DFT results

Within r²SCAN, the V_Hf–N complex in hexagonal hafnium diboride (HfB2) [P6/mmm] (remark: not checked against measurements) is found to have a log₁₀ c_v for 50% N trapping at 100 °C (c_v in vacancies per host atom) of -14.9, a log₁₀ c_v for 50% N trapping at 400 °C (c_v in vacancies per host atom) of -8.6 and a log₁₀ c_v for 50% N trapping at 800 °C (c_v in vacancies per host atom) of -5.8.